DFT results

compound; space group; theory; remark; result
SrPdRuO₆; P312; DFT-r2SCAN; has imaginary modes; softest phonon mode frequency (negative if unstable) -99 cm^-1
Y₅Pt₃; P6₃/mcm; DFT-r2SCAN; has imaginary modes; "softest phonon mode frequency (negative if unstable) -34 cm^-1; phonon cut-off frequency ν_max 221 cm^-1"
Bi₃MnS₆; P2₁/m; DFT-r2SCAN; has imaginary modes; softest phonon mode frequency (negative if unstable) -103 cm^-1
KSr2IO6; P21/c; DFT-r2SCAN; has imaginary modes; "softest phonon mode frequency (negative if unstable) -63 cm^-1; phonon cut-off frequency ν_max 728 cm^-1; maximum longitudinal phonon frequency at the Gamma point 728 cm^-1"
SrSn(SO₄)₂; P3̄; DFT-r2SCAN; has imaginary modes; "softest phonon mode frequency (negative if unstable) -83 cm^-1; phonon cut-off frequency ν_max 1208 cm^-1; maximum longitudinal phonon frequency at the Gamma point 1208 cm^-1"
Ca₂Ta₂O₇; Cmcm; DFT-r2SCAN; has imaginary modes; "softest phonon mode frequency (negative if unstable) -182 cm^-1; phonon cut-off frequency ν_max 972 cm^-1; maximum longitudinal phonon frequency at the Gamma point 913 cm^-1"
RbH₅P₂O₈; C2/c; DFT-r2SCAN; has imaginary modes; "softest phonon mode frequency (negative if unstable) -415 cm^-1; phonon cut-off frequency ν_max 3105 cm^-1"
GeSbS; C2/m; r2SCAN+rVV10; has imaginary modes; "softest phonon mode frequency (negative if unstable) -134 cm^-1; phonon cut-off frequency ν_max 409 cm^-1"